Relaxed structures from a DFT study of a Si vacancy near the interface of Al2O3 on Si(001)

They can include metastable forms and reference structures, such as a clean host or a free molecule. Learned potentials proposed many of the starting structures, and made any amorphous part.

A periodic cell (Al54H4O93Si103, charge -2), relaxed in r2SCAN:
254
Lattice="10.8885 0 0 0 10.8885 0 0.0498 0.3116 31.9149" pbc="T T T"
O 1.478 4.307 0.049
O 4.069 7.142 0.12
Si 6.047 10.479 0.534
Si 8.398 2.619 0.581
Si 0.261 5.354 0.557
Si 5.133 5.966 0.564
Si 10.738 0.482 0.725
Si 2.592 3.273 0.749
Si 3.078 8.303 0.741
Si 7.783 8.819 0.699
Si 6.916 1.385 1.9
Si 9.591 4.213 1.901
Si 1.413 7.031 1.852
Si 6.832 7.02 1.873
Si 9.544 9.757 1.947
Si 1.472 1.608 1.991
Si 4.341 9.736 2.029
Si 4.128 4.427 2.053
Si 5.538 2.891 3.194
Si 8.237 5.642 3.197
Si 2.88 0.214 3.282
Si 0.092 8.388 3.252
Si 8.282 0.206 3.428
Si 0.043 2.916 3.36
Si 2.743 5.773 3.394
Si 5.577 8.33 3.411
Si 6.882 4.269 4.574
Si 9.593 7.011 4.601
Si 4.185 1.593 4.657
Si 1.414 4.319 4.678
Si 6.928 9.693 4.745
Si 1.477 9.757 4.655
Si 9.667 1.557 4.785
Si 4.135 7.099 4.788
Si 5.533 0.194 6.031
Si 2.772 2.933 6.006
Si 8.221 2.94 6.009
Si 5.514 5.615 5.979
Si 0.055 5.682 6.021
Si 0.219 0.23 6.133
Si 8.293 8.335 6.062
Si 2.826 8.527 6.172
Si 4.173 4.25 7.338
Si 6.863 1.577 7.375
Si 9.567 4.298 7.359
Si 1.435 7.049 7.395
Si 6.874 6.955 7.359
Si 9.674 9.718 7.391
Si 1.644 1.563 7.578
Si 4.182 9.958 7.615
Si 8.228 0.153 8.702
Si 5.28 2.698 8.719
Si 0.027 2.885 8.675
Si 2.781 5.595 8.688
Si 8.175 5.576 8.745
Si 5.5 8.324 8.701
Si 0.143 8.426 8.799
Si 3.461 0.877 9.373
Si 6.743 4.123 10
Si 1.383 4.225 10.031
Si 9.582 6.996 10.041
Si 9.577 1.497 10.089
Si 4.124 6.946 10.073
Si 6.869 9.653 10.066
Si 1.575 9.858 10.077
Si 5.296 0.144 11.13
Si 2.68 2.592 11.129
Si 8.108 2.807 11.401
Si 5.487 5.531 11.402
Si 10.9 5.59 11.364
Si 2.713 8.285 11.417
Si 8.197 8.278 11.44
Si 10.901 10.967 11.468
Si 4.08 3.993 12.52
Si 4.181 9.643 12.636
Si 6.693 1.382 12.694
Si 9.487 4.242 12.671
Si 1.366 1.489 12.768
Si 1.356 6.89 12.766
Si 6.863 6.898 12.82
Si 9.493 9.636 12.848
Si 2.787 5.389 13.897
Si 10.799 2.897 14.023
Si 2.827 10.943 14.013
Si 5.394 2.788 14.078
Si 5.487 8.357 14.076
Si 8.236 5.52 14.203
Si 10.852 8.228 14.164
Si 8.058 10.989 14.207
Si 4.104 6.861 15.185
Si 1.404 4.145 15.325
Si 1.422 9.626 15.349
Si 4.065 1.422 15.522
Si 9.442 1.599 15.474
Si 6.77 4.125 15.474
Si 9.558 6.888 15.676
Si 6.723 9.62 15.696
Si 0.423 0.563 16.381
Si 2.125 2.24 16.528
Si 5.645 5.836 16.604
Si 2.648 8.056 16.568
Si 0.49 5.755 16.731
Si 7.91 2.682 16.997
Si 7.924 8.042 17.02
Si 5.553 0.377 17.064
O 1.542 6.964 17.18
O 6.798 6.837 17.296
O 6.93 1.332 17.503
H 4.85 5.302 17.729
O 3.587 8.632 17.748
H 0.135 0.303 17.829
O 2.175 2.32 18.207
O 0.411 4.989 18.194
O 8.224 3.315 18.439
O 8.458 8.69 18.411
O 5.164 0.338 18.729
Al 1.599 0.825 19.242
Al 1.075 3.591 19.211
O 1.524 9.994 19.279
Al 6.995 0.864 19.375
Al 3.713 8.255 19.42
O 8.761 0.585 19.592
O 2.519 4.644 19.553
O 5.419 7.611 19.587
O 0.336 2.028 19.674
Al 1.162 6.021 19.696
O 5.45 4.669 19.824
O 7.923 5.6 19.842
Al 8.629 9.614 19.917
Al 6.263 6.154 19.98
O 2.246 7.445 19.998
Al 7.592 3.759 20.101
O 10.69 7.18 20.072
O 6.563 2.263 20.314
Al 0.859 8.751 20.338
O 6.891 10.152 20.334
Al 4.418 11.072 20.401
O 2.875 1.034 20.491
Al 3.915 4.406 20.545
Al 9.815 1.588 20.604
O 0.317 4.651 20.573
Al 9.115 6.624 20.677
O 4.261 9.376 20.695
O 10.168 9.605 20.787
Al 6.003 8.692 20.968
O 9.05 3.123 21.133
O 8.079 8.094 21.088
O 4.131 3.021 21.617
O 6.106 6.607 21.758
O 5.196 0.714 21.927
O 10.6 0.917 22.028
Al 2.822 1.874 22.047
O 3.411 5.476 21.98
Al 5.843 2.481 22.053
O 6.92 4.04 22.053
Al 10.431 4.431 22.119
O 1.376 9.192 22.104
O 9.083 5.684 22.214
O 1.535 3.079 22.385
Al 10.643 10.022 22.497
Al 4.652 6.452 22.726
O 6.202 9.12 22.74
O 7.359 1.652 22.898
Al 8.319 3.106 22.946
Al 8.211 8.43 22.882
Al 6.655 10.914 22.893
Al 2.177 4.623 22.954
O 0.721 5.585 23.053
Al 7.223 5.565 23.081
O 9.999 8.291 23.174
O 8.342 10.201 23.249
O 2.184 0.859 23.328
O 3.979 7.944 23.264
O 10.066 3.159 23.416
Al 2.428 8.759 23.402
Al 0.432 1.803 23.486
Al 10.912 6.978 23.939
O 5.296 2.722 23.971
O 5.488 5.564 23.97
O 7.655 7.138 23.955
O 10.749 10.811 24.232
O 7.961 4.342 24.3
Al 4.984 9.161 24.278
O 3 4.122 24.414
O 5.728 10.818 24.499
O 1.467 7.832 24.57
Al 4.757 4.202 24.701
O 3.2 9.734 24.739
Al 9.134 10.483 24.829
Al 2.148 0.445 25.089
Al 5.084 1.418 25.099
O 1.05 2.062 25.277
O 10.255 6.155 25.354
Al 8.878 5.054 25.59
Al 7.409 7.674 25.646
O 3.451 1.572 25.706
O 5.719 8.283 25.652
O 8.559 9.046 25.697
Al 2.32 3.169 25.852
O 8.553 0.613 26.176
Al 2.018 8.451 26.186
O 7.731 6.093 26.448
O 1.44 10.232 26.442
O 4.503 4.349 26.483
O 1.862 4.93 26.522
O 5.886 2.023 26.572
O 9.885 4.221 26.811
O 3.483 7.446 26.77
Al 0.296 5.75 26.91
Al 3.397 5.708 27.066
Al 7.372 1.384 27.189
O 0.812 7.529 27.17
Al 5.203 8.12 27.433
Al 8.237 9.761 27.36
O 2.741 2.911 27.746
Al 4.742 2.881 27.692
O 7.267 8.291 27.678
Al 0.427 10.869 27.768
O 9.946 9.733 27.949
Al 9.695 2.991 28.016
O 7.979 2.663 28.189
Al 7.634 6.593 28.177
O 7.072 10.898 28.223
O 5.672 6.552 28.276
O 10.63 1.529 28.353
O 4.717 9.444 28.393
O 9.459 6.894 28.526
Al 10.661 8.145 28.475
O 0.54 5.236 28.676
O 4.448 1.37 28.788
Al 1.924 4.207 28.923
O 3.334 5.29 28.851
O 1.82 10.958 28.942
Al 2.718 1.559 28.968
O 5.62 3.797 28.966
Al 5.48 10.77 29.156
O 7.984 5.237 29.304
Al 5.016 5.42 29.444
Al 7.302 3.651 29.555
Al 9.841 5.429 29.639
O 9.935 3.537 29.693
O 1.666 2.704 29.921
O 0.594 8.619 29.86
Al 10.864 2.094 30.228
Al 1.423 9.967 30.401
O 5.758 10.958 30.863
O 0.421 0.452 31.057
O 5.534 5.583 31.058
O 7.573 3.176 31.168
O 10.337 6.055 31.17
H 8.259 8.763 31.224
O 2.667 9.639 31.492
H 3.472 2.992 31.571
O 9.825 2.024 31.898

A periodic cell (Al54H4O93Si103, charge -2), relaxed in r2SCAN:
254
Lattice="10.8885 0 0 0 10.8885 0 0.0498 0.3116 31.9149" pbc="T T T"
O 1.424 4.293 0.02
O 4.001 7.138 0.105
Si 0.213 5.346 0.538
Si 5.965 10.473 0.52
Si 8.344 2.611 0.575
Si 5.07 5.974 0.566
Si 10.662 0.465 0.726
Si 2.54 3.269 0.74
Si 3.017 8.299 0.739
Si 7.691 8.814 0.687
Si 1.345 7.018 1.831
Si 6.826 1.388 1.866
Si 9.531 4.218 1.881
Si 6.75 7.036 1.899
Si 1.417 1.59 1.966
Si 4.274 9.727 2.031
Si 9.422 9.755 1.956
Si 4.061 4.441 2.051
Si 5.482 2.907 3.174
Si 8.17 5.64 3.188
Si 10.877 8.36 3.2
Si 2.812 0.203 3.273
Si 10.867 2.9 3.321
Si 8.1 0.181 3.435
Si 2.679 5.789 3.4
Si 5.489 8.338 3.448
Si 4.152 1.592 4.622
Si 1.349 4.306 4.647
Si 6.816 4.289 4.579
Si 9.504 7.011 4.598
Si 1.381 9.697 4.576
Si 9.526 1.554 4.688
Si 4.033 7.139 4.834
Si 6.73 9.732 4.857
Si 0.052 0.176 5.949
Si 2.737 2.91 5.949
Si 8.17 2.936 5.989
Si 5.45 5.647 5.99
Si 10.882 5.652 5.986
Si 8.18 8.339 6.053
Si 5.251 0.199 6.207
Si 2.72 8.61 6.212
Si 1.625 1.309 7.281
Si 6.839 1.536 7.335
Si 4.133 4.228 7.325
Si 9.593 4.225 7.346
Si 1.398 6.999 7.326
Si 9.623 9.68 7.343
Si 6.761 7.024 7.406
Si 3.424 10.419 7.981
Si 0.153 2.752 8.619
Si 8.232 0.141 8.675
Si 5.489 2.87 8.704
Si 2.792 5.609 8.667
Si 8.203 5.603 8.706
Si 0.08 8.327 8.724
Si 5.303 8.497 8.707
Si 4.155 1.263 9.789
Si 1.632 9.675 9.868
Si 9.645 1.458 10.04
Si 1.46 4.166 9.98
Si 9.605 6.949 10.035
Si 6.895 9.621 10.033
Si 6.885 4.2 10.052
Si 4.185 6.926 10.065
Si 2.827 2.689 11.223
Si 5.567 0.161 11.321
Si 0.094 5.554 11.328
Si 0.171 10.943 11.33
Si 8.238 2.811 11.398
Si 5.571 5.564 11.426
Si 2.774 8.261 11.377
Si 8.259 8.281 11.42
Si 4.194 4.065 12.603
Si 4.222 9.652 12.622
Si 1.457 1.464 12.722
Si 9.582 4.251 12.678
Si 1.423 6.884 12.744
Si 6.884 1.441 12.802
Si 6.938 6.931 12.832
Si 9.617 9.648 12.775
Si 2.864 5.437 13.937
Si 10.894 2.885 14.003
Si 2.894 10.95 14.015
Si 5.496 2.814 14.129
Si 0.03 8.227 14.133
Si 5.554 8.386 14.072
Si 8.312 5.535 14.202
Si 8.219 10.989 14.225
Si 4.182 6.905 15.211
Si 1.478 4.147 15.325
Si 1.483 9.625 15.334
Si 4.137 1.431 15.527
Si 9.547 1.614 15.495
Si 6.861 4.158 15.509
Si 9.627 6.91 15.665
Si 6.81 9.646 15.68
Si 0.518 0.564 16.385
Si 2.201 2.252 16.541
Si 5.72 5.866 16.619
Si 2.708 8.076 16.577
Si 0.548 5.763 16.722
Si 7.99 2.696 17.015
Si 7.994 8.066 17.013
Si 5.622 0.392 17.061
O 1.609 6.965 17.163
O 6.866 6.875 17.301
O 6.992 1.354 17.503
H 4.926 5.327 17.741
H 0.217 0.303 17.829
O 3.616 8.665 17.772
O 2.209 2.337 18.218
O 0.447 5.007 18.186
O 8.523 8.718 18.401
O 8.301 3.314 18.464
O 5.214 0.359 18.721
Al 1.623 0.831 19.243
Al 1.088 3.602 19.215
O 1.536 10.002 19.295
Al 7.032 0.874 19.379
Al 3.734 8.257 19.436
O 8.795 0.592 19.598
O 2.523 4.653 19.578
O 5.438 7.603 19.608
O 0.361 2.034 19.677
Al 1.174 6.029 19.709
O 5.444 4.675 19.83
O 7.937 5.596 19.853
Al 8.658 9.62 19.919
Al 6.275 6.144 20.015
O 2.262 7.452 20.005
Al 7.642 3.756 20.117
O 10.704 7.188 20.081
O 6.595 2.274 20.313
O 6.922 10.155 20.321
Al 4.448 0.201 20.392
Al 0.874 8.758 20.352
O 2.9 1.041 20.49
Al 9.845 1.589 20.613
Al 3.922 4.411 20.563
O 0.303 4.661 20.562
Al 9.133 6.62 20.689
O 4.289 9.393 20.687
O 10.183 9.608 20.802
Al 6.028 8.71 20.96
O 8.09 8.091 21.087
O 9.081 3.121 21.152
O 4.144 3.021 21.627
O 6.124 6.588 21.783
O 5.23 0.718 21.917
O 10.619 0.918 22.039
Al 2.822 1.885 22.045
O 3.421 5.481 21.996
Al 5.862 2.485 22.056
O 6.94 4.037 22.057
Al 10.447 4.422 22.123
O 1.387 9.194 22.116
O 9.098 5.681 22.224
O 1.533 3.095 22.37
Al 10.652 10.022 22.511
Al 4.665 6.452 22.744
O 6.216 9.123 22.735
O 7.376 1.653 22.909
Al 8.217 8.428 22.884
Al 6.67 10.918 22.901
Al 8.335 3.106 22.963
Al 2.185 4.627 22.963
O 0.731 5.588 23.053
Al 7.23 5.561 23.09
O 10.005 8.289 23.179
O 2.189 0.879 23.334
O 3.988 7.948 23.262
O 8.353 10.201 23.251
O 10.08 3.161 23.434
Al 2.433 8.753 23.414
Al 0.439 1.803 23.5
Al 10.912 6.973 23.945
O 5.303 2.718 23.975
O 5.492 5.557 23.989
O 7.661 7.136 23.957
O 10.753 10.809 24.243
O 7.964 4.338 24.306
Al 4.986 9.167 24.275
O 3 4.106 24.414
O 5.732 10.82 24.498
O 1.469 7.829 24.579
Al 4.754 4.192 24.71
O 3.205 9.745 24.73
Al 9.135 10.48 24.837
Al 2.15 0.444 25.096
Al 5.079 1.415 25.103
O 1.048 2.057 25.288
O 10.249 6.152 25.356
Al 8.872 5.054 25.596
Al 7.401 7.67 25.645
O 5.71 8.277 25.644
O 3.449 1.572 25.719
O 8.549 9.043 25.699
Al 2.311 3.172 25.863
O 8.544 0.609 26.179
Al 2.004 8.439 26.202
O 7.714 6.087 26.444
O 1.438 10.224 26.446
O 4.479 4.335 26.489
O 1.848 4.933 26.505
O 5.875 2.019 26.577
O 9.874 4.217 26.813
O 3.471 7.433 26.768
Al 0.286 5.74 26.914
Al 3.376 5.697 27.075
Al 7.358 1.376 27.19
O 0.8 7.52 27.178
Al 5.185 8.107 27.421
Al 8.22 9.753 27.364
Al 4.717 2.868 27.694
O 7.248 8.283 27.675
O 2.708 2.911 27.759
Al 0.409 10.86 27.764
O 9.93 9.722 27.947
Al 9.679 2.982 28.012
O 7.962 2.659 28.183
Al 7.611 6.583 28.173
O 7.051 10.889 28.222
O 10.607 1.518 28.348
O 5.65 6.542 28.272
O 4.689 9.439 28.362
O 9.441 6.878 28.508
Al 10.639 8.132 28.477
O 0.527 5.223 28.678
O 4.416 1.36 28.774
O 3.31 5.282 28.86
Al 2.687 1.547 28.972
O 5.593 3.79 28.967
Al 1.903 4.195 28.962
O 1.787 10.946 28.952
Al 5.445 10.759 29.138
O 7.958 5.229 29.296
Al 4.995 5.415 29.45
Al 7.277 3.643 29.544
Al 9.815 5.417 29.628
O 9.911 3.528 29.69
O 1.634 2.68 29.934
O 0.564 8.598 29.868
Al 10.825 2.079 30.233
Al 1.371 9.959 30.408
O 5.682 10.94 30.847
O 0.343 0.426 31.054
O 5.505 5.595 31.064
O 7.53 3.167 31.155
O 10.293 6.058 31.153
H 8.159 8.733 31.216
O 2.617 9.65 31.499
H 3.44 3.001 31.569
O 9.773 2.02 31.895

A periodic cell (Al54H4O93Si103, charge -2), relaxed in r2SCAN:
254
Lattice="10.8885 0 0 0 10.8885 0 0.0498 0.3116 31.9149" pbc="T T T"
O 1.422 4.188 0.046
O 3.998 7.031 0.136
Si 5.962 10.382 0.522
Si 8.329 2.537 0.585
Si 0.213 5.247 0.558
Si 5.077 5.865 0.574
Si 10.655 0.398 0.722
Si 2.527 3.134 0.735
Si 7.699 8.722 0.67
Si 3.007 8.183 0.772
Si 6.819 1.287 1.878
Si 9.536 4.12 1.903
Si 1.357 6.882 1.879
Si 6.775 6.928 1.873
Si 9.442 9.659 1.935
Si 1.395 1.495 1.998
Si 4.073 4.275 2.024
Si 4.275 9.628 2.036
Si 5.462 2.77 3.221
Si 8.174 5.542 3.195
Si 0.007 8.274 3.211
Si 2.806 0.103 3.284
Si 8.129 0.084 3.417
Si 10.853 2.801 3.363
Si 2.674 5.554 3.393
Si 5.506 8.215 3.413
Si 6.822 4.166 4.579
Si 9.532 6.914 4.586
Si 1.388 9.626 4.607
Si 4.101 1.464 4.697
Si 9.515 1.457 4.723
Si 4.076 6.896 4.71
Si 1.353 4.119 4.75
Si 6.783 9.599 4.801
Si 0.031 0.095 6.004
Si 8.144 2.846 6.029
Si 5.459 5.495 5.993
Si 10.887 5.567 5.997
Si 8.22 8.243 6.034
Si 2.745 8.287 6.02
Si 2.695 2.697 6.147
Si 5.349 0.067 6.152
Si 1.358 6.947 7.35
Si 6.843 6.875 7.345
Si 6.789 1.472 7.404
Si 4.096 4.149 7.373
Si 9.534 4.219 7.36
Si 9.598 9.612 7.358
Si 1.351 1.236 7.595
Si 3.895 9.629 7.581
Si 8.253 0.14 8.701
Si 0.02 2.846 8.698
Si 2.777 5.594 8.682
Si 8.242 5.611 8.739
Si 5.5 8.286 8.666
Si 0.267 8.516 8.726
Si 5.383 2.777 8.777
Si 2.134 10.323 9.354
Si 3.935 1.311 10.015
Si 1.415 4.229 10.029
Si 6.831 4.219 10.047
Si 9.678 7.098 9.978
Si 6.867 9.679 10.035
Si 9.574 1.527 10.114
Si 4.166 6.951 10.057
Si 2.84 8.566 11.139
Si 0.252 0.178 11.254
Si 5.548 0.243 11.349
Si 0.09 5.692 11.321
Si 2.789 2.858 11.376
Si 8.195 2.91 11.432
Si 5.573 5.639 11.426
Si 8.286 8.375 11.4
Si 1.458 7.131 12.592
Si 4.236 9.726 12.635
Si 4.188 4.223 12.67
Si 9.582 4.361 12.669
Si 9.658 9.791 12.711
Si 6.866 1.538 12.819
Si 1.406 1.569 12.776
Si 6.958 7.016 12.813
Si 2.851 5.66 13.893
Si 2.892 0.155 14.008
Si 10.877 3.012 14.031
Si 0.047 8.358 14.075
Si 5.576 8.466 14.07
Si 8.239 0.203 14.201
Si 5.483 2.915 14.15
Si 8.315 5.625 14.199
Si 4.187 7.028 15.233
Si 1.488 4.301 15.288
Si 1.485 9.727 15.329
Si 4.134 1.517 15.528
Si 9.535 1.721 15.495
Si 6.869 4.248 15.52
Si 9.655 7.017 15.625
Si 6.839 9.741 15.657
Si 0.526 0.685 16.351
Si 2.201 2.377 16.507
Si 5.731 5.963 16.619
Si 2.706 8.192 16.593
Si 0.56 5.871 16.717
Si 5.628 0.464 17.045
Si 7.989 2.769 17.021
Si 8.02 8.16 16.985
O 1.612 7.074 17.174
O 6.89 6.973 17.27
O 6.992 1.425 17.5
H 0.254 0.421 17.804
H 4.957 5.437 17.763
O 3.611 8.769 17.797
O 2.182 2.422 18.191
O 0.456 5.09 18.173
O 8.545 8.786 18.387
O 8.314 3.36 18.477
O 5.228 0.4 18.708
Al 1.613 0.885 19.211
Al 1.07 3.658 19.2
O 1.492 10.059 19.294
Al 7.037 0.914 19.368
Al 3.734 8.291 19.442
O 8.8 0.631 19.593
O 2.506 4.698 19.593
O 5.433 7.626 19.618
O 0.365 2.084 19.689
Al 1.164 6.077 19.712
O 5.429 4.7 19.832
O 7.927 5.625 19.856
Al 8.66 9.662 19.916
Al 6.264 6.164 20.03
O 2.255 7.499 20.006
Al 7.644 3.786 20.124
O 10.695 7.233 20.085
O 6.595 2.304 20.312
Al 0.861 8.802 20.349
O 6.926 10.195 20.318
Al 4.452 0.239 20.373
O 2.904 1.083 20.455
O 0.273 4.706 20.545
Al 9.851 1.617 20.616
Al 3.909 4.438 20.566
Al 9.127 6.649 20.687
O 4.293 9.434 20.68
O 10.168 9.64 20.819
Al 6.031 8.751 20.948
O 8.076 8.118 21.08
O 9.083 3.148 21.162
O 4.137 3.046 21.629
O 6.124 6.59 21.795
O 5.225 0.743 21.911
Al 2.814 1.905 22.025
O 3.414 5.502 22.004
O 10.603 0.942 22.055
Al 5.858 2.505 22.052
O 6.938 4.053 22.057
Al 10.434 4.446 22.112
O 1.38 9.216 22.118
O 9.089 5.708 22.225
O 1.524 3.118 22.356
Al 10.647 10.04 22.522
O 6.213 9.14 22.727
Al 4.665 6.464 22.75
O 7.372 1.669 22.906
Al 8.206 8.443 22.882
Al 6.667 10.935 22.899
Al 8.332 3.12 22.965
Al 2.177 4.644 22.962
O 0.722 5.604 23.046
Al 7.225 5.576 23.089
O 9.995 8.299 23.184
O 2.18 0.905 23.319
O 3.984 7.961 23.26
O 8.347 10.213 23.268
O 10.078 3.192 23.439
Al 2.424 8.755 23.41
Al 0.443 1.842 23.488
Al 10.896 6.977 23.945
O 5.296 2.726 23.975
O 5.483 5.57 24
O 7.652 7.15 23.959
O 7.953 4.346 24.305
Al 4.978 9.177 24.272
O 10.766 10.795 24.256
O 2.988 4.115 24.415
O 5.725 10.826 24.493
O 1.461 7.827 24.577
Al 4.745 4.199 24.707
O 3.191 9.755 24.719
Al 9.143 10.47 24.848
Al 2.122 0.439 25.077
Al 5.064 1.418 25.092
O 1.034 2.062 25.281
O 10.248 6.138 25.358
Al 8.867 5.044 25.597
Al 7.394 7.667 25.648
O 5.704 8.285 25.646
O 3.433 1.566 25.703
O 8.55 9.034 25.711
Al 2.312 3.159 25.855
O 8.547 0.597 26.191
Al 1.993 8.427 26.203
O 7.712 6.081 26.446
O 4.472 4.321 26.489
O 1.842 4.908 26.525
O 1.433 10.212 26.453
O 5.863 1.999 26.575
O 9.862 4.199 26.818
O 3.464 7.419 26.764
Al 0.277 5.72 26.916
Al 3.373 5.683 27.074
Al 7.347 1.357 27.189
O 0.792 7.5 27.18
Al 5.179 8.092 27.421
Al 8.216 9.737 27.372
Al 4.71 2.845 27.691
O 7.242 8.266 27.683
O 2.714 2.881 27.754
Al 0.409 10.831 27.779
Al 9.671 2.955 28.012
O 9.925 9.7 27.96
O 7.955 2.633 28.189
Al 7.606 6.563 28.177
O 7.041 10.87 28.224
O 5.643 6.522 28.273
O 10.605 1.49 28.352
O 4.676 9.413 28.372
O 9.432 6.854 28.526
Al 10.629 8.107 28.479
O 0.513 5.198 28.681
O 4.415 1.334 28.782
Al 1.896 4.168 28.931
O 3.304 5.259 28.857
Al 2.685 1.52 28.971
O 5.591 3.761 28.96
O 1.794 10.911 28.967
Al 5.44 10.732 29.14
O 7.951 5.203 29.304
Al 4.99 5.383 29.44
Al 7.271 3.615 29.554
Al 9.809 5.385 29.638
O 9.9 3.493 29.696
O 1.622 2.657 29.914
O 0.556 8.563 29.87
Al 10.822 2.044 30.23
Al 1.381 9.91 30.418
O 5.672 10.877 30.855
O 0.364 0.39 31.058
O 5.503 5.518 31.057
O 7.522 3.123 31.167
O 10.301 5.988 31.177
H 8.173 8.666 31.195
O 2.576 9.535 31.546
H 3.386 2.819 31.561
O 9.755 1.948 31.895
